First-principles data

Li3NbO4 (100) [I-43m] by r2SCAN => surface energy γ 0.70 J/m^2
Ta2Co3Si [P63/mmc], (10-11) surface by r2SCAN => surface energy γ 2.86 J/m^2
V6Ni16Si7 [Fm-3m], (111) surface by r2SCAN => surface energy γ 2.27 J/m^2
Ti4ZnN2 (0001) [P63/mmc] by r2SCAN => surface energy γ 1.98 J/m^2
GaMoO4 (100) [I41md] by r²SCAN+U+rVV10 => surface energy γ 0.97 J/m^2
VPt8 (211) [I4/mmm] by r2SCAN => surface energy γ 2.10 J/m^2
CuHgInTe3 (20-1) [Cm] by r²SCAN+rVV10 => surface energy γ 0.42 J/m^2
PbGaO(BO3) [Pnma], (201) slab by r2SCAN (remark: may be polar) => surface energy γ 0.79 J/m^2
Ca7Hg(O2)8 (100) [P1] by r2SCAN => surface energy γ 0.51 J/m^2
Ca7Cd(O2)8 (01-1) [P1] by r2SCAN => surface energy γ 0.77 J/m^2
MnFeGa (013) [Pnma] by r2SCAN => surface energy γ 1.82 J/m^2
Ca7MgF16 [Fm-3m], (100) surface by r2SCAN => surface energy γ 1.50 J/m^2
CaCu4As3 (103) [P4/mmm] by r2SCAN => surface energy γ 0.57 J/m^2
Na2CuIn2 (10-11) [R-3m] by r2SCAN => surface energy γ 0.32 J/m^2
Hf2CoAl3 (20-21) [P63/mmc] by r2SCAN => surface energy γ 1.94 J/m^2
CuCdVO4 (100) [Cmcm] by r²SCAN+U+rVV10 => surface energy γ 0.90 J/m^2
Nd2Au5Zn5 [Pmmm], (112) surface by r2SCAN => surface energy γ 1.16 J/m^2
Ba3Sb4 (111) [Fdd2] by r²SCAN+rVV10 => surface energy γ 0.50 J/m^2
TiNi2Cu [Pmmn], (001) surface, no spin by r²SCAN+rVV10 => surface energy γ 2.45 J/m^2
HfO2 (111) [Pbcn] by r2SCAN => surface energy γ 1.46 J/m^2
Y5Pb3 (11-22) [P63/mcm] by r2SCAN => surface energy γ 1.00 J/m^2
Ti7SnNb8Sb8O48 (1-10) [P1] by r2SCAN => surface energy γ 0.87 J/m^2
ZrOsSi (11-22) [P-62m] by r2SCAN => surface energy γ 2.50 J/m^2
FeSi-type RuSi (221) by r2SCAN (remark: may be polar) => surface energy γ 2.49 J/m^2